Calculated properties

Q: What does r2SCAN give for Ag2AlO2 (P-3m1)?
A: The avg. imaginary dielectric constant from band-to-band transitions (800–2500 nm) is 6.0, the mean absorption cross section per unit volume of a small sphere in water at wavelengths from 700 to 1350 nm is 11.2 μm² per μm³ and the mean absorption cross section per unit volume of a small sphere in water at wavelengths from 400 to 700 nm is 24.2 μm² per μm³.